DFT results

At the r²SCAN level, one B atom captured by the N monovacancy in Ti2CN (I41/amd, no. 141) (B next to 6 Ti, one C atom moved from its own site to a site of N) shows a shortest B-Ti distance of 2.16 Å and a distance of B from the nearest ideal C site (a vacated one) of 0.00 Å.

According to HSE, the As-Hf pair (As_Si–Hf_Si) in quartz (SiO2) (P3221, no. 154) (charge 0, spin 1/2, about C1 symmetry, nucleus: O with 1 Si at 1.62 Å and 1 As at 1.79 Å, 1.79 Å from the atom with the most spin) (remark: this charge is never the stable one) has an isotropic ¹⁷O hyperfine coupling a of -135 MHz, an axial ¹⁷O hyperfine coupling b (A∥ = a + 2b) of -31.5 MHz, a quadrupole coupling eQVzz/h of ¹⁷O of -6.54 MHz, a field-gradient asymmetry η of 0.45, a net spin on the atom (in its Voronoi cell) of 0.184 electrons and a net s spin on the atom (in its PAW sphere) of 0.016 electrons.

At the r²SCAN level, V2AlC (P63/mmc) (MAX-phase structure, in tension along [0001], other stresses relaxed) shows a shortest V-Al distance (among the unstrained crystal's neighbours, at the highest stress) of 3.18 Å, a longest V-Al distance (among the unstrained crystal's neighbours, at the highest stress) of 3.18 Å, a shortest V-C distance (among the unstrained crystal's neighbours, at the highest stress) of 2.03 Å, a longest V-C distance (among the unstrained crystal's neighbours, at the highest stress) of 2.03 Å, a shortest Al-Al distance (among the unstrained crystal's neighbours, at the highest stress) of 2.82 Å and a longest Al-Al distance (among the unstrained crystal's neighbours, at the highest stress) of 2.82 Å.

According to r²SCAN, an O atom (bonded to 2 Ga; to 3 Ga without the defect; 3.18 Å from the defect) at an O vacancy (charge 0; the missing O was bonded to 2 Ga; nearest metals Ga at 1.7 Å, Ga at 1.7 Å, Zn at 2.7 Å, Ga at 2.9 Å and Zn at 3.1 Å) in amorphous indium gallium zinc oxide with an atomic ratio of In:Ga:Zn = 1:4:1 (remark: not checked against measurements; a learned potential made the glass; with the core hole its sign may differ) has an initial-state O 1s binding-energy shift (relative to its element's mean in the defect-free film) of 0.21 eV and an initial-state O 1s binding-energy shift (relative to the same atom without the defect) of -0.12 eV.

According to r2SCAN+rVV10//rev-vdW-DF2, F transfer to the surface (TiF4* → TiF3* + F*) on the Al-terminated Al3Ti(110) slab with a preadsorbed H layer of 17.1 atoms nm⁻² (1.4 nm² cell) (remark: the same calculation in rev-vdW-DF2 missed its lab check on clean surfaces' barriers; the layer rearranges into a higher form than its reference, and a lower one may exist; the search may have missed a lower arrangement of the layer; it binds differently on the clean surface) has an energy of the transition state less that on the clean surface, both relative to the gas of 0.42 eV.

According to r²SCAN, Mo substituting for Al at the Σ5 (310)[001] symmetric tilt grain boundary in CsCl-type IrAl (one solute atom per 0.85 nm²) (remark: not checked against measurements) has a Rice-Wang change in the work of separation per solute atom (negative if embrittling) (solute at its most stable site on either fracture surface) of 0.60 eV, a change in the work of separation per area (solute at its most stable site on either fracture surface) of 0.11 J/m² and a free-surface segregation energy from a substitutional site in bulk IrAl (negative if bound) (solute at its most stable site on either fracture surface) of -1.24 eV.

At the DD-r2SCAN level, the N-Ni pair (N_Si–Ni_i) in diamond cubic Si (Fd-3m, no. 227) (net spin 1 μB at charge 0 and 0 μB at charge -1) (remark: such values missed their lab check) shows an emission width at 0 K (electron capture at charge 0) of 0.12 eV and an emission width at 0 K (hole capture at charge -1) of 0.11 eV.

According to HSE06 ΔSCF on r2SCAN+rVV10 geometries, an I atom (bonded to Si) of intact adsorbed SiH2I2 on clean AlN(10-10) surface (coverage 1.08 per nm²) (remark: its lab check passed, but had no case like this; at best metastable, as a reacted form is lower) has a core-level I 3d5/2 binding energy (from the vacuum level of the adsorbate-free surface, calibrated to one measured line) of 625.20 eV.

At the r²SCAN level, the 24 In atoms in amorphous indium gallium zinc oxide with an atomic ratio of In:Ga:Zn = 2:3:1 (defect-free, quenched sample 6) (remark: not checked against measurements; a learned potential made the glass) shows a standard deviation over atoms of the initial-state In 1s shift of 0.30 eV, a lowest initial-state In 1s binding-energy shift (relative to their mean) of -0.52 eV and a highest initial-state In 1s binding-energy shift (relative to their mean) of 0.62 eV.

According to PBEsol on r2SCAN geometries, Pd at the N position (Pd_N) in Nb4N3 (I4/mmm, no. 139) (the lowest of the inequivalent sites) (remark: not checked against measurements) has a solution energy (against bulk Pd and N2) of 6.94 eV.

According to optB88-vdW//rev-vdW-DF2, Mo((CH3)3CN)2Cl2 adsorbed on Mo(110) precovered with 2.3 (CH3)3CN per nm² (1.75 nm² cell) (remark: the same calculation in rev-vdW-DF2 missed its lab check on clean surfaces; it may split as it lands) has an adsorption energy (negative if bound) of -3.56 eV.

According to LC-ωPBE-D3(BJ)/SMD//B3LYP-D4 with no outer waters, the aqueous conversion of [Te(C2H3O2)(OH)3(H2O)] (distorted square pyramidal, singlet, ligand bound by 1 carboxyl O) to [Te(C2H3O2)(OH)3] (seesaw, singlet, ligand bound by 1 carboxyl O) (balanced by liquid water; ligand, in any protonation state: acetate) (remark: not checked against measurements) has a standard Gibbs energy change at 25 °C of -8.9 kJ/mol.

At the r2SCAN+rVV10 on rev-vdW-DF2 geometries level, an ordered monolayer of the sulfonic acid C18H38O3S (R-SO3H → RSO3* + H*, R = octadecyl, H* on a surface anion) on uncoated hexagonal La2O3 (0001) (4.99 molecules per nm², 2 per cell) (remark: this kind of calculation missed its lab check; such changes were mostly too negative; includes a rearrangement of the surface) shows a change in work function on coating (the step in the vacuum level, with no band bending) of -0.01 eV.

At the r2SCAN+rVV10 level, a gain peak (mostly the Ge-H stretch of GeH bonded to three Ge) in the infrared difference spectrum (after less before, reacting groups only, field normal to the surface, 20 cm-1 line width) of the step S-H* + MoO2Cl2 → S-MoO2Cl* + HCl on Ge(100)-(2×1) with 0.5 ML SH and 0.5 ML H (one of each on every dimer, SH all on one side of the row) (1.3 nm² cell) (remark: the product may have lower forms) shows a harmonic wavenumber of 2079 cm-1.

According to r2SCAN ΔSCF on r2SCAN+rVV10 geometries, a Si atom (in C6H18N3Si; bonded to 3 N, and to Pt of the surface) of reacted SiH(NMe2)3 (split into C6H18N3Si (on Pt) and H (on Pt)) on pristine Pt(111) (coverage 0.94 per nm²) (remark: its lab check passed, but had no case like this; other products may be lower) has a core-level Si 2p3/2 binding energy (from the Fermi level, calibrated to one measured line) of 101.04 eV.

At the LAK on r2SCAN geometries level, a Zn atom (bonded to 4 O at 1.96 to 2.05 Å) in amorphous indium zinc oxide with an atomic In:Zn ratio of 1:2 (defect-free, quenched sample 4) (remark: such values missed their lab check; a learned potential made the glass) shows a quadrupole coupling C_Q of ⁶⁷Zn of 17.5 MHz.

According to r²SCAN, Au at the Sn position (Au_Sn) in cassiterite (SnO2) (net spin 0 μB at charge +1 and 1 μB at charge 0) (remark: the carrier changes its orbital on the way; from an extrapolated curve; such barriers missed their lab check, and real ones can be far lower) has a classical capture barrier from the configuration-coordinate curves (electron capture at charge +1) of 0.04 eV.

At the LAK on r2SCAN geometries level, a Ga atom (bonded to 4 O; to 5 O without the defect; 3.14 Å from the defect) at interstitial H (charge +1; as a hydroxyl; nearest metals Ga at 2.4 Å, Ga at 2.5 Å, Ga at 2.7 Å, Ga at 3.1 Å and Ga at 3.4 Å) in amorphous gallium zinc oxide with an atomic Ga:Zn ratio of 5:1 (remark: such values missed their lab check; a learned potential made the glass; includes a lasting rearrangement of the glass) shows a quadrupole coupling C_Q of ⁷¹Ga of 33.4 MHz.

At the rev-vdW-DF2 level, atomic Cl adsorbed on Si-terminated NiSi2(111) precovered with 5.2 Cl per nm² (1.15 nm² cell) (remark: this method missed its lab check on clean surfaces) shows an adsorption energy (negative if bound) of -3.33 eV and a change in adsorption energy from the clean surface (positive if weaker) of 0.25 eV.

At the rev-vdW-DF2 level, the band of the twist of NH2 bonded to Hf and Si (mixed with the wag of NH2 bonded to Hf and Si; the higher in wavenumber of 2 such; one mode per cell) at the reacting site before the step N-HfCl(NH2)2* + NH3 → N-Hf(NH2)3* + HCl (earlier: HfCl4 binds at N-H and loses Cl as HCl, then NH3 replaces the grafted group's Cl with NH2, releasing HCl (twice)) on β-Si3N4(0001) with 6.0 NH2 and 6.0 NH per nm² (1.5 nm² cell) (remark: not checked against measurements) shows an infrared intensity (per cell, field normal to the surface) of 4.2 km/mol.

At the r2SCAN-D4/SMD//B3LYP-D4 level, the aqueous-phase scission of the Si-C linkage by OH⁻ in the Si(OH)3-CH3 cluster representing an organosilicate low-κ dielectric (6 further explicit waters, etchant at 1 mol/L, associative path) (remark: this method missed its lab check; B3LYP-D4 and ωB97M-V disagree, so the saddle may be misplaced) shows a Gibbs energy barrier at 25 °C (largest rise from the reactants or any minimum reached first) of 140.9 kJ/mol and a log10 of the Eyring rate per bond in s⁻¹ (25 °C, 1 mol/L of etchant) of -11.9.

At the r²SCAN level, the N-P pair (N_O–P_Si) in zircon (ZrSiO4) (charge -2, atom: Zr with 7 O at 2.05 to 2.44 Å and 1 N at 2.16 Å, 2.2 Å from the defect) shows a Bader charge of Zr (ground state) of 2.70 e and a change in the Bader charge of Zr (from the perfect crystal) of -0.05 e.

According to ωB97M-V//r2SCAN+rVV10, the reaction H* + H* → H2(g) (recombinative desorption) at two bonded surface atoms (Ga-H and As-H) on otherwise adsorbate-free GaAs(110) slab with an applied in-plane strain of +1.5% (1.39 nm² cell) (remark: not checked against measurements) has a reaction energy (to the separated products) of 0.25 eV, a reaction energy (to the adsorbed products, before desorption) of 0.14 eV and a desorption energy of the gaseous product of 0.11 eV.

At the r2SCAN on HSE06 geometries level, Ag on Si's site in 4H-SiC (P63mc) (4H polytype, charge +1, spin 1, on the hexagonal site of Si, about C1 symmetry, nucleus: Si with 4 C at 1.85 to 1.88 Å, 1.85 Å from the atom with the most spin) (remark: the isotropic part lacks core polarization) shows an isotropic ²⁹Si hyperfine coupling a of 9.88 MHz and an axial ²⁹Si hyperfine coupling b (A∥ = a + 2b) of 0.15 MHz.

At the r²SCAN level, F substituting for O at the (101) twin boundary in monoclinic HfO2 (charge +1, one solute atom per 0.82 nm²) (remark: not checked against measurements; no finite-size charge correction) shows a segregation energy from a substitutional site in bulk HfO2 (negative if bound) (most stable site) of -0.18 eV.

At the HSE06 ΔSCF on r2SCAN geometries level, an In atom (neighbours O at 1.99, 2.06, 2.09, 2.22 and 2.52 Å; nearest metal Ga at 2.99 Å; 2.46 Å from the defect) at an O vacancy (charge +2; the missing O was bonded to 4 In; nearest metals In at 2.3 Å, In at 2.4 Å, In at 2.5 Å, In at 2.8 Å and In at 3.0 Å) in amorphous In-Ga oxide (In:Ga = 2:1) (remark: not checked against measurements; a learned potential made the glass; without the cell's charged background, about 0.2 eV higher per unit of positive charge) shows a core-level In 3d binding-energy shift (relative to its element's mean in the defect-free film) of 0.59 eV.

According to harmonic transition-state theory on optB88-vdW//rev-vdW-DF2, H loss from SiH3CH3* to give SiH2CH3* and H* on the Si-terminated (112) facet of tetragonal-phase MoSi2 already carrying 5.6 I adatoms per nm² (1.24 nm² cell) (remark: the same calculation in rev-vdW-DF2 missed its lab check on clean surfaces' barriers; the layer rearranges into a higher form than its reference, and a lower one may exist; the surface itself rearranges; the barrier may be far too high, as the path may not begin at the reactant's lowest pose; the search may have missed a lower arrangement of the layer) has a log10 of the backward rate constant in s⁻¹ (300 °C, per site at unit coverages) of 6.9.

According to LDA, In-substituted GaN in the layered hexagonal phase, kept flat, with In at 16.7% cation-site occupancy (clamped to the wurtzite phase's (0001) plane at +1% biaxial strain, one quasi-random Ga40In8N48 cell) (remark: not checked against measurements) has a lattice constant a of 3.243 Å and a lattice constant c of 5.026 Å.

At the r2SCAN with semicore states level, an In atom (bonded to 5 O at 2.06 to 2.32 Å) (the lower in coupling of 2 such) in amorphous indium gallium zinc oxide with an atomic ratio of In:Ga:Zn = 3:2:1 (defect-free, quenched sample 7) (remark: such values missed their lab check, which had only other elements; a learned potential made the glass) shows a quadrupole coupling C_Q of ¹¹⁵In of -373 MHz.

According to rev-vdW-DF2, the reaction Ti(CH3)Cl3* → Ti(CH2)Cl3* + H* on Al-terminated γ-TiAl(110) precovered with 8.8 CH3 per nm² (1.37 nm² cell) (remark: this method missed its lab check on clean surfaces' barriers; the surface itself rearranges; the layer has a lower arrangement that the search missed; the search may have missed a lower arrangement of the layer; may include a further rebuilding of the surface; the layer is metastable; only an estimate, as no saddle converged) has an activation barrier from the adsorbed reactant of 1.29 eV.

At the rev-vdW-DF2 level, an ordered monolayer of the alcohol C18H38O (R-OH → RO* + ½ H2, R = octadecyl) on pristine Cu(100) (3.94 molecules per nm², 1 per cell) (remark: this kind of calculation missed its lab check) shows a monolayer thickness (from the uncoated surface's top atom to the molecules', not counting H) of 17.1 Å.

At the GGA-PBEsol level, diffusion of the interstitial Al in bulk WC-type TaN (remark: not checked against measurements) shows a migration barrier of 2.67 eV.